{"formula": "monoclinic Ga7AlP8", "sg": "Pm, #6", "case": "Va_P^{0} (site 3 of 6), 32-atom cell, from the pure elements", "xc": "r2SCAN meta-GGA", "E_f [eV]": 4.02}
{"formula": "monoclinic Mg3Cd2Zn3S8", "sg": "Pm, #6", "case": "Se_S (site 6 of 8), 1 in 16", "xc": "B3PW91", "computed widest gap in the density of states around EF [eV]": 3.273, "computed energy gap between occupied and unoccupied states [eV]": 3.273}
{"formula": "rock-salt hafnium nitride", "case": "Sb_Hf, 1 in 27", "xc": "GGA-PBEsol", "N(E) within ~0.4 eV of EF [states/eV per atom]": 0.284}
{"formula": "(110)-oriented tetragonal NiAl4 surface", "sg": "I4/mmm, #139", "case": "5.9 Å film", "xc": "SOGGA", "remark": "doubtful", "N(E) within ~0.2 eV of EF [states/eV per atom]": 0.465}
{"formula": "rhombohedral Al4PAsSb2", "sg": "R3m, #160", "case": "Sb_Al^{0} (next to 1 As and 3 P), 32-atom cell", "xc": "r2SCAN meta-GGA", "mean outward NN displacement Δr around the defect [Å]": 0.199, "greatest distance moved by any host atom [Å]": 0.285}
{"formula": "tetragonal SrCo2PAs", "sg": "I4mm, #107", "case": "Ir_Co, 1 in 10", "xc": "GGA-PBEsol", "lattice constant a [Å]": 3.804, "unit-cell parameter c [Å]": 11.65, "avg. dopant–NN distance (4 neighbors) [Å]": 2.356, "volume change per atom [%]": 1.442}
{"formula": "(100)-oriented tetragonal MoIr2Co surface", "sg": "I4/mmm, #139", "case": "5.7 Å film", "xc": "vdW-DF-cx", "N(E) within ~0.2 eV of EF [states/eV per atom]": 1.662, "electron spin polarization in an energy window around EF [%]": -20.57, "maximum atom-resolved spin moment [Bohr magnetons]": 1.508}
{"formula": "ZrNb2VN4", "sg": "Imm2", "xc": "GGA-PBEsol", "remark": "without LO-TO splitting", "maximum zone-center phonon frequency (no LO-TO splitting) [cm^-1]": 684}
{"formula": "triclinic TaNb3P4", "sg": "P1, #1", "case": "Va_P^{0} (site 3 of 5), 32-atom cell, from the pure elements", "xc": "GGA-PBEsol", "E_f [eV]": 4.54}
{"formula": "Fe6NiPtB8", "sg": "C2", "xc": "PET-OMat-S (machine-learned potential)", "cell volume per atom [Å^3/atom]": 8.4}
{"formula": "Mg2ZnN2", "sg": "I4/mmm", "case": "(100) surface, 9.4 Å film", "xc": "GGA-PBEsol", "specific surface energy [J m⁻²]": 1.67}
{"formula": "orthorhombic BaSrMgS2Br2", "sg": "Cmcm, #63", "xc": "PET-MAD-S 1.6 (machine-learned potential)", "S-wave velocity of the polycrystalline material [km/s]": 2.135, "Debye characteristic temperature from elastic data [K]": 233.2}
{"formula": "TaNb2Ge2", "sg": "P4/mbm", "case": "(101) surface, 9.4 Å film", "xc": "HSE06 hybrid DFT", "remark": "doubtful: it includes the strain energy of another functional's geometry", "specific surface energy [J m⁻²]": 2.26}
{"formula": "rhombohedral GeSbSe3", "sg": "R-3, #148", "xc": "rev-vdW-DF2", "bulk modulus B [GPa]": 29}
{"formula": "rhombohedral Sb3Te2", "sg": "R-3m, #166", "case": "I_Te, 1 in 26", "xc": "GGA-PBEsol", "N(E) within ~0.4 eV of EF [states/eV per atom]": 0.486}
{"formula": "Hf7ZrFe2Ni2As4", "sg": "Cm", "xc": "BEEF-vdW", "N(E) within ~0.4 eV of EF [states/eV per atom]": 0.723}
{"formula": "hexagonal AuCu3", "sg": "P63/mmc, #194", "xc": "r2SCAN+SOC", "N(E) within ~0.4 eV of EF [states/eV per atom]": 0.311}
{"formula": "WGe2", "sg": "I4/mmm", "case": "Cr substituting for Ge, 1 in 18", "xc": "HSE06 hybrid DFT", "ΔE_sub [eV]": 1.07}
{"formula": "tetragonal TiV2Cr", "sg": "P4/mmm, #123", "xc": "r2SCAN meta-GGA", "lattice constant a [Å]": 2.943, "unit-cell parameter c [Å]": 6.310}
{"formula": "RuInO4", "sg": "P2/c", "xc": "MACE-MPA-0 (machine-learned potential)", "remark": "not the ground state", "formation energy per atom [eV/atom]": -1.28}
{"formula": "Ag5In2Sn2", "sg": "P-1", "case": "(001) surface, 11.2 Å film", "xc": "optPBE-vdW", "electron work function [eV]": 4.23}
{"formula": "monoclinic NbTe4 (niobium tetratelluride)", "sg": "C2/c, #15", "case": "Pd_Nb, 1 in 6", "xc": "HSE06 hybrid DFT", "computed energy gap between occupied and unoccupied states [eV]": 0.000}
{"formula": "Al2B5N7", "sg": "R3m, #160", "case": "Zn-for-B substitution (site 2 of 5), 5% Zn doping", "xc": "DFT-LDA", "remark": "doubtful", "total spin magnetic moment of the cell [Bohr magnetons]": 0.083, "maximum atom-resolved spin moment [Bohr magnetons]": 0.022}
{"formula": "orthorhombic Mg5Rh2Pt", "sg": "Pbam, #55", "case": "Rh_Pt^{0}, 32-atom cell", "xc": "rev-vdW-DF2", "N(E) within ~0.4 eV of EF [states/eV per atom]": 0.385}